C8H12CuN2O8S2 in P2_1/c by r2SCAN+rVV10 => net magnetic moment 0.0 μB/atom
rubidium magnesium plutonium selenide Rb2MgPu2Se6 in C2/m by r2SCAN+rVV10 => net magnetic moment 0.7 μB/atom
Ti11Ir4Ga9 in Cmmm by r²SCAN => net magnetic moment 0.0 μB/atom
MnAl (manganese aluminum) in P4/nmm by r²SCAN => net magnetic moment 0.0 μB/atom